Calculated properties

DFT-r2SCAN predicts that a free-standing (100) nanofilm (thickness 0.41 nm) of Au (Fm-3m) (2 atomic layers, 300 K, current along [001]) (remark: not checked against measurements) has a ballistic conductance per width of 5.45 G₀/nm, a ballistic conductance per cross-sectional area of 1.02 ×10¹⁵ S/m², a ratio to the bulk's ballistic conductance per area of 1.18 and a ratio to the bulk's conductivity (at the same constant relaxation time) of 1.12. HSE06 on r2SCAN geometries predicts that an extra Bi atom in amorphous Al2O3 (Fermi level at mid-gap) (remark: not checked against measurements; a learned potential made the glass) has a most stable charge state of 1 e. r2SCAN+rVV10//rev-vdW-DF2 gives SiClOC(CH3)(CHC(CH3)(O)) adsorbed on Sc/Si-terminated ScSi(010) (axes c < a < b) (remark: the same calculation in rev-vdW-DF2 missed its lab check; the program warned about an electronic state) a formation energy (against CH4(g), H2O(g), SiH4(g), HCl(g) and H2(g)) of 1.33 eV. r2SCAN on HSE06 geometries predicts that a titanium interstitial defect (Ti_i) in 4H-SiC (4H polytype, charge +2, spin 1, about C3v symmetry, nucleus: C with 4 Si at 1.78 to 1.90 Å, 3.99 Å from the atom with the most spin, mean of 3 alike) (remark: in a test radical the isotropic part was over 25% off the all-electron value) has an isotropic ¹³C hyperfine coupling a of 5.44 MHz and an axial ¹³C hyperfine coupling b (A∥ = a + 2b) of 0.70 MHz. DFT-r2SCAN predicts that Au_W substitutional defect in amorphous W2N (mean over sites) (remark: not checked against measurements; a learned potential made the glass; some hops end in hardly any well; only 2 sites gave a value; sites were chosen for an easy hop of the host's atom) has a barrier to hop into a neighbouring W vacancy of 0.39 eV and an activation energy of the vacancy hop relative to W's own (barrier difference less binding) of -1.28 eV. DFT-PBEsol gives the Σ77 (645)[11-2] symmetric tilt grain boundary in bcc Mo (remark: not checked against measurements) a work of separation of 4.78 J/m². PBEsol ΔSCF on r2SCAN+rVV10 geometries predicts that a surface W atom (bonded to 10 W, and to S of the adsorbate; level with the adsorbate-free surface's top heavy atom; one of 2 alike) beside reacted HexSH (split into C6H13S (on W) and H (on W)) on clean W(110) surface (coverage 0.88 per nm²) (remark: its lab check passed, but had no case like this; other products may be lower) has a core-level W 4f7/2 binding energy (from the Fermi level, calibrated to one measured line) of 31.18 eV and a core-level W 4f7/2 binding-energy shift (relative to the substrate's own line) of -0.21 eV. transition-state theory on ωB97M-V//r2SCAN+rVV10 predicts that the reaction Si-H* + HfCpCl3 → Si-Cl* + HfH(C5H5)Cl2 (HfCpCl3 = trichloro(cyclopentadienyl)hafnium) on Si(100)-(2×1), with one H on each dimer atom (1.18 nm² cell, gas at 10 Pa) (remark: not checked against measurements) has a log10 of the rate constant of desorption of the gaseous product in s⁻¹ (250 °C) of 12.3. r2SCAN on r2SCAN+rVV10 geometries predicts that a surface Zn atom (bonded to 4 O; 1.4 Å below the surface's top heavy atom; one of 6 alike) of hydroxylated (0001) surface of wurtzite ZnO with 5.6 bridging OH groups per nm² (remark: the slab has an unscreened polarization field) has a Bader charge of Zn (ground state) of 1.27 e and a Bader charge of Zn (with the core hole, counting its charge) of 1.85 e. PBEsol ΔSCF on r2SCAN+rVV10 geometries gives a C atom (bonded to 3 H and N; one of 2 alike) of intact adsorbed SiH3(NMe2) on bare (110) face of NiAl (coverage 1.08 per nm²) (remark: its lab check passed, but had no case like this) a core-level C 1s binding energy (from the Fermi level, calibrated to one measured line) of 285.86 eV. PBEsol on HSE06 geometries predicts that N on O's site in HfO2 (Pca21) (charge 0, spin 1/2, on the O site with 3 Hf at a mean 2.10 Å, about C1 symmetry, nucleus: Hf with 1 N at 2.10 Å and 6 O at 2.11 to 2.24 Å, 2.1 Å from the atom with the most spin) (remark: the electron may be partly the host's own; the isotropic part lacks core polarization) has an isotropic ¹⁷⁷Hf hyperfine coupling a of -20.7 MHz and an axial ¹⁷⁷Hf hyperfine coupling b (A∥ = a + 2b) of 0.49 MHz. PBE0-D3(BJ)//ωB97X-D3(BJ) gives the gas-phase electron-impact dissociative ionization SiCl + e⁻ → Cl⁺ + Si + 2e⁻ (remark: not checked against measurements) a thermochemical threshold energy at 0 K of 17.39 eV. DFT-PBEsol gives the band of the Si-C stretch of CH3 bonded to Si (mixed with the skeletal bend at Si bonded to C and three N; rock of CH3 bonded to Si; the lower in wavenumber of 2 such; one mode per cell) at the reacting site after the step N-H* + SiMe2(NMe2)2 → N-SiMe(NMe2)2* + CH4 on β-Si3N4(0001) with 6.0 NH2 and 6.0 NH per nm² (1.5 nm² cell) (remark: the product may have lower forms) a mean length of the stretching bonds of 1.873 Å. a collision-limit estimate on ωB97M(2)//PBE0-D3(BJ) predicts that the gas-phase reaction GeCl3(OCH2CF3) → GeCl3 + OCH2CF3 (remark: not checked against measurements) has a log10 of an upper bound on the high-pressure rate constant in s⁻¹ (200 °C) of -20.5, a log10 of an upper bound on the high-pressure rate constant in s⁻¹ (300 °C) of -13.4 and a log10 of an upper bound on the high-pressure rate constant in s⁻¹ (400 °C) of -8.4. DFT-HSE06 gives vanadium substituting for germanium in cristobalite-like GeSe2 (I-42d) (remark: less sure for a partly filled d or f shell; the host's gap may be too narrow; this method missed its lab check) a transition level above valence band (0/-1) of 1.07 eV and a transition level below conduction band (0/-1) of 1.40 eV. RPBE ΔSCF on r2SCAN+rVV10 geometries gives a surface Ni atom (bonded to 5 Si, and to Ta of the adsorbate; 0.2 Å below the adsorbate-free surface's top heavy atom) beside reacted TaCl5 (split into Cl3Ta (on Ni and Si) and 2 × Cl (on Si)) on clean NiSi(010) surface (indexed in Pnma with b as the shortest axis) (coverage 0.89 per nm²) (remark: its lab check passed, but had no case like this; the thin slab distorts; the surface is metastable, as it has a lower form; its calibration, in a metal, may not carry over; other products may be lower) a core-level Ni 2p3/2 binding energy (from the Fermi level, calibrated to one measured line) of 853.53 eV.